Simulation summary

Calculations on neutral Sr_Ca (next to 3 Ca, 1 Sr and 12 Zn) in ordered Sr0.25Ca0.75Zn2 (No. 156) (36-atom cell, from the pure elements) with LDA (remark: doubtful: it includes the strain energy of another functional's geometry) yield a defect formation energy of 0.19 eV.